First-principles data

Fe4Co3 (R-3m) / BEEF-vdW / electronic DOS in a window of about ±0.2 eV centered on the Fermi energy: 0.632 states/eV per atom / spin polarization near the Fermi level: -56.94 % / max. atomic spin moment m_s: 2.740 μ_B
ZrIrGa2 (Cmcm), (001) surface, 12.8 Å film / DFT-PBEsol (remark: doubtful) / electronic DOS in a window of about ±0.2 eV centered on the Fermi energy: 0.303 states/eV per atom
NbSnS₄ (C2/m) / r²SCAN+D3(BJ) / electronic DOS in a window of about ±0.2 eV centered on the Fermi energy: 0.423 states/eV per atom
Y₃Sb₂S (P3̄m1), (101̄0) slab, 7.2 Å film / HSE03 / electronic DOS in a window of about ±0.2 eV centered on the Fermi energy: 0.637 states/eV per atom
Mg₆Pt₂Ag (P3̄m1) / DFT-HSE06 / electronic DOS in a window of about ±0.2 eV centered on the Fermi energy: 0.305 states/eV per atom
LaRh₂Si₂N (I4/mmm), (100) slab, 6.0 Å film / DFT-r2SCAN / electronic DOS in a window of about ±0.2 eV centered on the Fermi energy: 0.558 states/eV per atom
FeCoNi (P4/mmm), (110) slab, 3.5 Å film / optPBE-vdW / electronic DOS in a window of about ±0.2 eV centered on the Fermi energy: 1.334 states/eV per atom / spin polarization near the Fermi level: -71.31 % / max. atomic spin moment m_s: 2.875 μ_B
Ti₂Sn (Cmcm), (001) slab, 11.1 Å film / DFT-PBEsol / electronic DOS in a window of about ±0.2 eV centered on the Fermi energy: 1.448 states/eV per atom
PdCrO₄ (I4₁md), (110) slab, 6.7 Å film / DFT-PBEsol / electronic DOS in a window of about ±0.2 eV centered on the Fermi energy: 0.283 states/eV per atom / spin polarization near the Fermi level: 49.18 % / max. atomic spin moment m_s: 1.231 μ_B
YZrZn₂ (P4/mmm), (110) slab, 7.2 Å film / DFT-PBEsol / electronic DOS in a window of about ±0.2 eV centered on the Fermi energy: 1.161 states/eV per atom
LaScTiIr2 (I-4m2), (100) surface, 6.4 Å film / DFT-r2SCAN / electronic DOS in a window of about ±0.2 eV centered on the Fermi energy: 0.780 states/eV per atom
CuNiO₂, (100) slab, about 7 Å thick (on the ordered crystal's own axes), with Ag for the outermost Cu / DFT-PBEsol / electronic DOS in a window of about ±0.2 eV centered on the Fermi energy: 0.607 states/eV per atom / max. atomic spin moment m_s: 0.483 μ_B
SrNi₂Sb₂ (P4/nmm), (100) slab, 8.9 Å film / DFT-r2SCAN / electronic DOS in a window of about ±0.2 eV centered on the Fermi energy: 0.573 states/eV per atom
SrAg2InGa (Imm2) / DFT-PBEsol / electronic DOS in a window of about ±0.2 eV centered on the Fermi energy: 0.507 states/eV per atom / Hill shear modulus: 17.69 GPa / aggregate Young's modulus Y (VRH): 48.28 GPa / ν_VRH: 0.364 / longitudinal wave speed c_L in a polycrystal: 3.415 km s⁻¹ / polycrystalline transverse sound velocity: 1.578 km s⁻¹
Zr₅Ga₃, (101) slab, about 7 Å thick, with In for the outermost Ga / HSE12s / electronic DOS in a window of about ±0.2 eV centered on the Fermi energy: 0.955 states/eV per atom
Zr₂Ti₂CrN₅ (I4mm) / DFT-r2SCAN (remark: not the ground state) / electronic DOS in a window of about ±0.2 eV centered on the Fermi energy: 0.361 states/eV per atom / spin polarization near the Fermi level: -0.63 % / max. atomic spin moment m_s: 2.617 μ_B
Ta2RuCoSi2 (R-3m) / HISS+SOC / electronic DOS in a window of about ±0.2 eV centered on the Fermi energy: 0.735 states/eV per atom
Ba₆PtAs₂ (C2/m), (010) slab, 6.9 Å film / rMS-RPBEl / electronic DOS in a window of about ±0.2 eV centered on the Fermi energy: 0.784 states/eV per atom
BaAl₂Sn₂ (I4/mmm), (100) slab, 9.3 Å film / DFT-PBEsol (remark: doubtful) / electronic DOS in a window of about ±0.2 eV centered on the Fermi energy: 0.481 states/eV per atom
Sr₂Au (Pnnm) / r²SCAN+SOC / electronic DOS in a window of about ±0.2 eV centered on the Fermi energy: 0.599 states/eV per atom
HfCu₄Zn₄ (I4/mmm), (100) slab, 4.2 Å film / vdW-DF2 (remark: doubtful) / electronic DOS in a window of about ±0.2 eV centered on the Fermi energy: 0.400 states/eV per atom
Zn₂ZrGe₂ (Cmcm), (001) slab, 5.7 Å film / r²SCAN+SOC (remark: doubtful) / electronic DOS in a window of about ±0.2 eV centered on the Fermi energy: 0.510 states/eV per atom
La₂Zn₆Ge₃ (P6̄2m), (101̄0) slab, 6.6 Å film / DFT (LDA) (remark: doubtful) / electronic DOS in a window of about ±0.2 eV centered on the Fermi energy: 0.399 states/eV per atom
ordered HfS₀.₅Te₁.₅ (C2/m), nanosheet, 3 layers / rev-vdW-DF2 / electronic DOS in a window of about ±0.2 eV centered on the Fermi energy: 0.190 states/eV per atom
ScAuCuGa (F4̄3m), (110) slab, 11.2 Å film / DFT-r2SCAN / electronic DOS in a window of about ±0.2 eV centered on the Fermi energy: 0.436 states/eV per atom
MnIr2Al4, (0001) film, about 13 Å thick (on the ordered crystal's own axes), with Ga for the outermost Al / DFT-PBEsol / electronic DOS in a window of about ±0.2 eV centered on the Fermi energy: 0.471 states/eV per atom / spin polarization near the Fermi level: -39.98 % / max. atomic spin moment m_s: 3.075 μ_B
Nb₅Mo₄ (P3̄m1), (101̄0) slab, 7.8 Å film / DFT (LDA) / electronic DOS in a window of about ±0.2 eV centered on the Fermi energy: 0.930 states/eV per atom
SrCa₂Zn₃ (P4/mmm), (101) slab, 10.5 Å film / DFT-HSE06 / electronic DOS in a window of about ±0.2 eV centered on the Fermi energy: 0.451 states/eV per atom
Cr₂GaC (R3m) / BEEF-vdW / electronic DOS in a window of about ±0.2 eV centered on the Fermi energy: 0.711 states/eV per atom / Fermi-surface average of v_F: 2.816 10⁵ m/s
Hf₂ZnC (Cmcm) / vdW-DF3-opt1 / electronic DOS in a window of about ±0.2 eV centered on the Fermi energy: 0.411 states/eV per atom
Ti₃Cu (P4/mmm), (110) slab, 6.1 Å film / r²SCAN+rVV10 / electronic DOS in a window of about ±0.2 eV centered on the Fermi energy: 1.510 states/eV per atom
LaPd₄Ge₂ (P4₂/mnm), (001) slab, 5.9 Å film / WC / electronic DOS in a window of about ±0.2 eV centered on the Fermi energy: 0.816 states/eV per atom